Calculated properties

## Ag2MnSiS4 in I-42m, No. 121
r2SCAN and HSE06 results
high-frequency dielectric constant: 5.39
phonon contribution to the static permittivity: 2.48
index of refraction (n): 2.32
optical anisotropy Δn: 0.076
normal-incidence reflectivity from ε∞: 0.158
electronic polarizability: 24.3 Å³ per formula unit

## Ba(PF6)F in P-1, No. 2
r2SCAN meta-GGA results
1D RMS atomic displacement (F, 0 K): 6.9 pm
1D RMS atomic displacement (F, 300 K): 15.5 pm
1D RMS atomic displacement (P, 0 K): 4.7 pm
1D RMS atomic displacement (P, 300 K): 11.4 pm
1D RMS atomic displacement (Ba, 0 K): 4.1 pm
1D RMS atomic displacement (Ba, 300 K): 11.7 pm

## C22H12MnO8 in P-1, No. 2
r2SCAN+rVV10 results
ω_max: 3206 cm⁻¹
ωLO,max at Γ: 3206 cm⁻¹
average phonon frequency ⟨ω⟩: 1019 cm⁻¹
equivalent Debye temperature for the first phonon frequency moment: 1955 K
width of the largest phonon bandgap: 1208 cm⁻¹
zero-point vibrational energy (ZPVE): 189.6 meV atom⁻¹

## CaAg2F12 in P-4m2, No. 115
r2SCAN+rVV10 results
remark: has imaginary modes; without LO-TO splitting
highest optical phonon frequency at Γ: 652 cm⁻¹

## RbSb(SO4)F2 in Pna21, No. 33
r2SCAN meta-GGA results
max. EO coefficient rij: 3.82 pm/V
largest EO figure of merit n³r: 16.8 pm/V
largest electro-optic n³r normalised to the permittivity along the field: 1.38 pm/V

## ordered BaTe0.75Se0.25 in Cmmm, No. 65
r2SCAN+rVV10 results
remark: without LO-TO splitting
highest optical phonon frequency at Γ: 124 cm⁻¹

## EuPS3 in P21/c, No. 14
r2SCAN meta-GGA results
root-mean-square displacement of Eu along one axis at 298 K: 0.116 Å
root-mean-square displacement of P along one axis at 298 K: 0.097 Å
root-mean-square displacement of S along one axis at 298 K: 0.115 Å

## SrBiO3 in R-3c, No. 167, free carriers (electrons)
HSE06 with spin–orbit coupling results
thermoelectric power at room temperature and a carrier density of 1e+18 cm⁻³: 5 μV/K
thermoelectric power at room temperature and a carrier density of 1e+19 cm⁻³: 5 μV/K
thermoelectric power at room temperature and a carrier density of 1e+20 cm⁻³: 5 μV/K
thermoelectric power at room temperature and a carrier density of 1e+21 cm⁻³: 5 μV/K

## Mg14NiCoO16 in Pmmm
r2SCAN+U results
vibrational Helmholtz free energy at 50 K: 73 meV atom⁻¹
vibrational Helmholtz free energy at 100 K: 72 meV atom⁻¹
vibrational Helmholtz free energy at 200 K: 68 meV atom⁻¹
vibrational Helmholtz free energy at 298 K: 56 meV atom⁻¹
vibrational Helmholtz free energy at 600 K: -13 meV atom⁻¹
vibrational Helmholtz free energy at 1000 K: -160 meV atom⁻¹

## β-lanthanum scandium borate in R32, No. 155
r2SCAN meta-GGA results
r.m.s. amplitude of thermal vibration of O along the c-axis at T = 298 K: 0.115 Å
rms displacement of O perpendicular to c at 298 K: 0.097 Å

## ordered ZnSe0.5S0.5 in R3m, No. 160, free carriers (electrons)
r2SCAN with spin–orbit coupling results
maximum PF/τ at room temperature: 1.6 ×10¹⁰ W/(m K² s)
maximum PF/τ at 600 K: 4.5 ×10¹⁰ W/(m K² s)
maximum PF/τ at 900 K: 8.0 ×10¹⁰ W/(m K² s)

## Na2Mg(SeO4)2·2H2O in P-1, No. 2
r2SCAN meta-GGA results
maximum polar-mode LO frequency ωLO: 3490 cm⁻¹